Compound  Space group  Method  Result
2H delafossite YCuO₂  -  r²SCAN  static εr 10.3
PbRuTeO6  P312  SevenNet-0 (machine-learned potential)  C44 26.99 GPa; VRH Poisson's ratio 0.334; longitudinal acoustic velocity (polycrystalline average) 4.109 km s⁻¹; speed of sound (shear waves, polycrystal) 2.053 km s⁻¹; Debye characteristic temperature from elastic data 280.1 K
platinum iridium silicide (Pt₃IrSi₂)  P4̄m2, no. 115  GGA-PBEsol  density 15.38 g/cm3; mean distance to the closest neighbouring atom 2.436 Å; length of lattice vector a 3.990 Å; lattice parameter c 5.654 Å; average Ir-site bond length (4 nearest neighbors) 2.417 Å
In₂AlNAs₂  P3m1, no. 156  LDA  D(E) averaged from about 0.2 eV below to about 0.2 eV above EF 0.107 states/eV per atom
CdZnAl4O8  R3m  r²SCAN+rVV10  effective mass of electrons 0.34 mₑ
ScCuPb  F-43m  TM  heat of formation -0.29 eV per atom
Mg-Au-Ag compound Mg₂AuAg  Fm3̄m, no. 225  r²SCAN  D(E) averaged from about 0.2 eV below to about 0.2 eV above EF 0.260 states/eV per atom; mean Fermi speed 13.18 10⁵ m/s; direction-averaged Drude plasma frequency 8.338 eV; product of resistivity and electron mean free path, averaged over directions 9.667 10⁻¹⁶ Ω m²
Mg2Pd2Al  Immm  PET-OMat-S (machine-learned potential)  shear modulus (VRH average) 25.80 GPa; Young's modulus E in the Hill approximation 70.09 GPa; VRH Poisson's ratio 0.358; longitudinal acoustic velocity (polycrystalline average) 4.651 km s⁻¹; speed of sound (shear waves, polycrystal) 2.185 km s⁻¹; Debye characteristic temperature from elastic data 280.8 K